Compound  Symmetry  System  Method  Remark  Result  expt.
GeSb<sub>2</sub>Te<sub>4</sub>  I-4m2  -  MACE-MPA-0 (machine-learned potential)  doubtful: it includes the strain energy of another functional's geometry  heat of formation -0.05 eV per atom  GeSb2Te4 (phase not stated): formation enthalpy -92 kJ/mol
NiTeO<sub>3</sub>F  P2<sub>1</sub>/c  -  r2SCAN meta-GGA  -  maximum atom-resolved spin moment 1.630 μ_B  -
B1 CeS  -  -  GGA-PBE  doubtful  DOS within ~0.2 eV of E<sub>F</sub> 2.639 states/eV per atom  -
NbVN2  P-6m2  -  PET-OMat-S (machine-learned potential)  -  heat of formation -1.12 eV per atom  -
HfTi<sub>3</sub>Si<sub>3</sub>Ge  Pm  +2% uniaxial deformation along [001]  GGA-PBE  -  DOS within ~0.2 eV of E<sub>F</sub> 0.331 states/eV per atom; strain energy 2.945 meV atom⁻¹; axial stress under uniaxial loading (tensile positive) 2.955 GPa  -
FePb<sub>2</sub>  P4<sub>2</sub>/mnm  -  GGA-PBEsol  without LO-TO splitting  highest-frequency Γ mode without LO–TO splitting 248 cm⁻¹  -
K<sub>2</sub>Pb<sub>2</sub>Se<sub>5</sub>  C2/c  -  GGA-PBEsol  doubtful: it includes the strain energy of another functional's geometry  heat of formation -0.60 eV per atom  -
TiSSe  P3m1  -  rev-vdW-DF2  -  mean atomic volume 20.5 Å³ per atom  -
MoSSe  P-6m2  -  r2SCAN meta-GGA  doubtful: it includes the strain energy of another functional's geometry  heat of formation -0.84 eV per atom  -
ordered Hf<sub>0.25</sub>Zr<sub>0.75</sub>O<sub>2</sub>  Amm2  (001)-plane biaxial strain: +3%, cell clamped out of plane  HSE06@PBE  -  theoretical min. direct gap 5.748 eV  -
PdNiGe<sub>2</sub>  Pmn2<sub>1</sub>  (010) in-plane biaxial strain of -1.6%  MACE-MPA-0 (machine-learned potential)  -  mean atomic volume 14.9 Å³ per atom  -
TiW  Cmmm  -  r2SCAN meta-GGA  -  DOS within ~0.2 eV of E<sub>F</sub> 1.313 states/eV per atom; avg. Fermi velocity v<sub>F</sub> 4.210 10⁵ m/s  -
GeBi<sub>2</sub>Te<sub>4</sub>  -  ultrathin sheet  HSE06 hybrid DFT  -  theoretical E<sub>gap</sub> 1.37 eV  -
ZnSn<sub>3</sub>O<sub>4</sub>  I4mm  -  PBE+D3(BJ)  -  lowest ω<sub>opt</sub>(Γ) (< 0 if imaginary) 79.84 cm⁻¹  -
Li<sub>2</sub>In<sub>2</sub>SiGe<sub>3</sub>O<sub>12</sub>  P1  -  MACE-MPA-0 (machine-learned potential)  -  mean atomic volume 12.4 Å³ per atom  -
Ca<sub>3</sub>Hf<sub>3</sub>Cd<sub>2</sub>C<sub>2</sub>  P-4m2  (001) in-plane biaxial strain of +1.5%  r2SCAN meta-GGA  -  strain energy 4.601 meV atom⁻¹; average in-plane stress (σ<sub>xx</sub> + σ<sub>yy</sub>)/2 (tensile > 0) 2.288 GPa  -
ordered W<sub>0.75</sub>Mo<sub>0.25</sub>Se<sub>2</sub>  P-6m2  -  GFN1-xTB (tight binding)  -  mean atomic volume 19.0 Å³ per atom  -
CsPbCl<sub>3</sub>  Pm-3m  at the lattice parameters of CsHgCl<sub>3</sub>  GGA-PBE  -  K<sub>0</sub> 46 GPa  unstrained CsPbCl3 (cubic perovskite, Pm-3m): bulk modulus 20.5 GPa (single crystal, 323 K, adiabatic, Hill average from single-crystal elastic constants, ultrasonic pulse)
SiGe  R-3m  +0.75% biaxial strain in the (0001) plane  GFN1-xTB (tight binding)  doubtful: the gap is so narrow that the bands may be crossed or inverted  theoretical E<sub>gap</sub> 0.03 eV  Si0.5Ge0.5 (alloy, amorphous): optical gap 1.43 eV (film, hydrogenated a-Si,Ge:H, about 50 at.% Ge, magnetron sputtered, Tauc plot)
Ti  Im-3m  -  GFN1-xTB (tight binding)  doubtful: the cell is unstable against strain in DFT  C11 105.7 GPa; C12 147.5 GPa; C44 92.44 GPa  -
AuAlTe2  R3m  -  LAK  -  DOS within ~0.2 eV of E<sub>F</sub> 0.175 states/eV per atom; avg. Fermi velocity v<sub>F</sub> 3.788 10⁵ m/s  -
GaAl4As5  Cm  -3% uniaxial strain along [001]  mBJ  doubtful  electron effective mass 0.36 m_0  -
PtNiSi<sub>2</sub>  Pmc2<sub>1</sub>  (100)-plane biaxial strain: -2.4%, cell clamped out of plane  GGA-PBE  -  nearest-neighbor distance averaged over all atoms 2.305 Å; minimum first-shell coordination distance d<sub>min</sub> of Pt 2.378 Å; longest Pt–X distance (X = first-shell neighbor) 2.760 Å  -
Co<sub>3</sub>PdSi<sub>4</sub>  R3  -  GGA-PBEsol  -  mean atomic volume 11.4 Å³ per atom  -
Hf<sub>3</sub>Ge<sub>2</sub>  P4/mbm  -  r2SCAN meta-GGA  -  lattice parameter a 7.104 Å; unit cell dimension c 3.697 Å; ρ 12.12 g cm⁻³; nearest-neighbor distance averaged over all atoms 2.698 Å  a = 7.06, c = 3.72 Å (U3Si2 type)
PtPb<sub>4</sub>  Ccce  at the lattice parameters of PtSn<sub>4</sub>  GGA-PBEsol  doubtful  DOS within ~0.4 eV of E<sub>F</sub> 0.362 states/eV per atom  -
Sn4S5TeSe2  Cm  -  GGA-PBEsol  -  mean atomic volume 25.2 Å³ per atom  -
trigonal Mg<sub>3</sub>Sb<sub>2</sub>  -  -  PBE+D3  without LO-TO splitting  highest-frequency Γ mode without LO–TO splitting 252 cm⁻¹  -
rocksalt MgO  -  -  optB88-vdW  -  K<sub>0</sub> 153 GPa  bulk modulus 162.8 GPa (298 K, isothermal)
SnSi<sub>5</sub>  P2<sub>1</sub>/m  -  r2SCAN meta-GGA  -  electron effective mass 0.27 m_0  -
Mo2N  R-3m  -  PW91  -  DOS within ~0.2 eV of E<sub>F</sub> 0.586 states/eV per atom; avg. Fermi velocity v<sub>F</sub> 3.970 10⁵ m/s  -
spinel Co<sub>2</sub>SiO<sub>4</sub>  -  (001) in-plane biaxial strain of -3%  GGA-PBE  -  magnetic moment 0.86 μB per atom  -